| Crystal | Space group | System | Method | Average DOS within approximately ±0.4 eV of the Fermi level [states/eV per atom] |
|---|---|---|---|---|
| ZrGaAl2 | I4/mmm | Sn substituting for Ga, 1 in 9 | r2SCAN | 0.290 |
| tantalum disilicide (TaSi2) | No. 153 | point defect Sn_Ta, substituted fraction x = 1/9 | r2SCAN | 0.298 |